Task: estimate the HSE06 on r2SCAN+rVV10 geometries result for monoclinic (P21/c) HfO2 with Gd on 3.12% and Sc on 3.12% of cation sites and compensating vacancies on 1.56% of O sites (stress-free, one quasi-random Hf30GdScO63 cell) (remark: not checked against measurements; 4f levels left out).
Answer: calculated E_g (counting any defect levels) 5.3 eV

Q: What does LAK on r2SCAN geometries give for an O atom (neighbours Zn at 1.95 Å (which has 4 O), Zn at 1.96 Å (3 O), Zn at 1.97 Å (4 O), Zn at 2.00 Å (4 O); 3.31 Å from the defect) at an O vacancy (charge +1; the missing O was bonded to 4 Zn; nearest metals Zn at 1.7 Å, Zn at 2.1 Å, Zn at 2.1 Å, Zn at 2.6 Å and Zn at 3.2 Å) in amorphous GaZnO_x (Ga/Zn = 1/2) (remark: not checked against measurements; a learned potential made the glass; this form is never the stable one in HSE06)?
A: The ¹⁷O isotropic hyperfine coupling constant is -42.4 MHz, the principal ¹⁷O HFCC (smallest in magnitude) is -35.6 MHz, the intermediate-magnitude principal value of the ¹⁷O hyperfine tensor is -35.8 MHz and the ¹⁷O hyperfine tensor eigenvalue of greatest magnitude is -55.9 MHz.

Q: What does PBEsol ΔSCF on r2SCAN+rVV10 geometries give for a C atom (in C3H7ClSi; bonded to 3 H and C) of the adsorbed product of the step O-Si(nPr)Cl2* + H → O-Si(nPr)Cl* + HCl (earlier: Si(nPr)Cl3 binds at O-H and loses Cl as HCl) on α-cristobalite SiO2(101) with 4.9 single silanols per nm² (coverage 0.61 per nm²) (remark: not checked against measurements; the product may have lower forms)?
A: The core-level C 1s binding-energy shift (relative to C bonded to 3 H and C in gaseous Si(nPr)Cl3) is -0.69 eV.

Q: What does ωB97M-V//r2SCAN+rVV10 with a CCSD(T) cluster correction give for the reaction Si-H* + AlCl3 → Si-AlCl2* + HCl (ligand exchange on a hydrogen-ended surface) on Si(100)-(2×1), with one H on each dimer atom (1.18 nm² cell) (remark: not checked against measurements)?
A: The pre-reaction adsorption energy, negative when bound is -0.74 eV, the E_rxn (separated products vs. separated reactants) is 0.93 eV, the energy change from separated reactants to products still adsorbed on the surface is 0.47 eV and the desorption energy of the gaseous product is 0.46 eV.